Simulation summary

Task: estimate the LDA result for a sheet of Zn3SiGe2S9.
Answer: heat of formation -0.51 eV per atom